1. monoclinic zirconia in P21/c, iridium on the zirconium site, charge +1, spin 1, about C1 symmetry, nucleus: Zr with 7 O at 2.02 to 2.37 Å, 3.43 Å from the atom with the most spin: DFT-HSE06 (remark: hardly checked against measurements for such a metal; the ground state is unsure; the isotropic part is numerically unsure by about 3 MHz; the isotropic part lacks core polarization) zirconium-91 principal hyperfine coupling (smallest in magnitude) -4.07 MHz, ⁹¹Zr hyperfine interaction tensor eigenvalue of second-largest magnitude -4.41 MHz, ⁹¹Zr principal hyperfine coupling constant of largest magnitude -6.50 MHz
2. ordered Hf0.5Zr0.5O2 in Pc, defect pair of gallium on the hafnium site and fluorine on the oxygen site, polar orthorhombic phase, Hf and Zr in alternate (001) planes, charge +1, spin 1/2, on the O site with 2 Hf and 1 Zr at a mean 2.11 Å, about C1 symmetry, nucleus: Zr with 7 O at 2.02 to 2.37 Å, 2.37 Å from the atom with the most spin: DFT-HSE06 (remark: a lower, rearranged state exists; the isotropic part is numerically unsure by about 3 MHz; the isotropic part lacks core polarization) zirconium-91 principal hyperfine coupling (smallest in magnitude) 7.77 MHz, ⁹¹Zr hyperfine interaction tensor eigenvalue of second-largest magnitude 8.35 MHz, ⁹¹Zr principal hyperfine coupling constant of largest magnitude 9.06 MHz